DFT results

[HSE06] wurtzite Al0.75Sc0.25N with Zn on 18.8% of the cation sites and compensating vacancies on 6.25% of the N sites, stress-free, one quasi-random Al27Sc12Zn9N45 cell: ε⊥^S (static, E ⊥ c) = 8.97, low-frequency dielectric constant for E ∥ c, clamped cell = 12.64
[PBEsol on HSE06 geometries] 4H-carborundum in P6₃mc, hexagonal, N–H complex (Nᵢ–Hᵢ), 4H polytype, charge +1, spin 1/2, about Cs symmetry, nucleus: C with 4 Si at 1.84 to 1.91 Å, 2.7 Å from the atom with the most spin, mean of 2 alike: ¹³C Fermi contact term a = 14.7 MHz, dipolar ¹³C hyperfine coupling constant T (A∥ = a_iso + 2T) = 3.18 MHz, Voronoi spin population of the atom = 0.029 electrons
[B2GP-PLYP-D3(BJ)//ωB97X-D3(BJ)] gas-phase dissociative ionization e⁻ + ZnEt(OiPr) → Zn(OiPr) + C2H5⁺ + 2 e⁻ (remark: not checked against measurements): thermochemical reaction threshold ΔE(0 K) = 10.98 eV
[r2SCAN+rVV10] polar orthorhombic (Pca21) HfO2 with Al on 12.5% of the cation sites and compensating vacancies on 3.12% of the O sites, (001) film at 0% biaxial strain, one quasi-random Hf28Al4O62 cell (remark: a more distorted form of the stress-free polar phase is lower): volume per cation site = 32.79 Å³, average anion off-centring along the polar direction, relative to the fluorite sites = 0.200 angstrom, average in-plane stress (positive = tensile, negative = compressive) = 0.1 GPa
[PBEsol] Ta in Im-3m, Cr on Ta's site (remark: this method missed its lab check): hydrostatic strain-induced shift in formation energy at ΔV/V = -1.5% = -120 meV, hydrostatic strain-induced shift in formation energy at ΔV/V = +1.5% = 115 meV, E_f(ε) − E_f(0) for biaxial strain ε = -2% in the (110) plane = -178 meV, E_f(ε) − E_f(0) for biaxial strain ε = +2% in the (110) plane = 123 meV, strain-induced shift in formation energy, uniaxial stress along [100], ε = -1% = -21 meV, strain-induced shift in formation energy, uniaxial stress along [100], ε = +1% = 20 meV
[r2SCAN] diffusion of the Al self-interstitial along the coincidence interface of NiAl(110) with Si-terminated 3C-SiC(111), periodic interface cell with 10:14 surface cells, 10.9° between the lattices, SiC strain 1.4% × -0.6% (remark: this method missed its lab check; an idealized interface; the defect's lowest form includes an antisite, and might come apart): E_seg relative to the same defect in bulk NiAl (negative = bound) = -3.80 eV
[ωB97M-V//PBE0-D3(BJ)] gas-phase reaction TiHCl3 → TiCl3 + H (remark: not checked against measurements): bond dissociation enthalpy at 298 K = 200.9 kJ mol⁻¹, reaction free energy at 298 K and 1 bar = 167 kJ mol⁻¹, reaction free energy at 500 K and 1 bar = 145 kJ mol⁻¹, reaction free energy at 700 K and 1 bar = 122 kJ mol⁻¹
[transition-state theory on r2SCAN+rVV10] bare Ru(0001) surface, reaction [C5H14NSi]* + Hf(OtBu)4 → OtBu* + [C5H14NSi]Hf(OtBu)3* (Hf(OtBu)4 = tetrakis(tert-butoxo)hafnium) at a full inhibitor layer of (dimethylamino)trimethylsilane (bound by SiMe3(NMe2) → SiC5H14N* + ½ H2; 1.9 per nm²), less one molecule per cell,, 1.57 nm² slab cell, gas phase at 10 Pa (remark: not checked against measurements; from a constrained structure, not a true saddle; with estimated vibrations): log10 of the frequency factor for reaction of the adsorbed molecule in s⁻¹ at 250 °C = 11.8, base-10 logarithm of the unimolecular rate constant from the adsorbed state in s⁻¹ at 250 °C = -13.3
[harmonic transition-state theory on rev-vdW-DF2] *Ti(CH₂)Cl₃ → *TiCl₃ + *CH₂ on the Si-terminated (111) facet of C54-TiSi₂ (remark: this method missed its lab check on barriers): log10 kf(200 °C) in s⁻¹ = 9.8, log10 kf(300 °C) in s⁻¹ = 10.3, log10 kf(400 °C) in s⁻¹ = 10.6, common logarithm of the rate constant of the back reaction in s⁻¹ per site, at 300 °C and unit coverages = 9.1
[LDA] Ge-doped wurtzite AlN with Ge on 6.25% of cation sites and charge-compensating vacancies on 2.08% of cation sites, fully relaxed, single Al₄₄Ge₃N₄₈ SQS, single domain (remark: the same calculation in r2SCAN+rVV10 missed its lab check): piezoelectric charge constant d33 = 6.6 pm/V, piezoelectric charge constant d31 = -2.8 pm/V, piezoelectric charge constant d15 = -3.2 pm/V, d33,f of a substrate-clamped film along the c axis = 4.86 pm/V
[ωB97X-D3(BJ)] the gas-phase ligand exchange Al(CH3)3 + AlH3 → AlH(CH3)2 + AlH2(CH3): ΔSr(T = 298 K, P = 1 bar) = 27.1 J/(mol K), ΔZPE_rxn = 1.7 kJ mol⁻¹
[r2SCAN] low-density amorphous structure of InGaZnO₄ at 5.24 grams per cubic centimetre, O atom (bonded to 2 In and 2 Zn; 3.13 Å from the defect) at an O vacancy holding one H (charge +1; as H on metal; the missing O was bonded to 1 In, 1 Ga and 1 Zn; nearest metals Ga at 1.5 Å, Zn at 2.4 Å, In at 3.3 Å, Zn at 3.4 Å and Zn at 3.4 Å) (remark: not checked against measurements; a learned potential made the glass; without the cell's charged background, about 0.2 eV higher per unit of positive charge; with the core hole its sign may differ): O 1s binding energy shift without final-state effects, relative to the O average in the defect-free film = 0.45 eV, initial-state oxygen 1s core-electron binding energy minus that of the same atom without the defect = 0.11 eV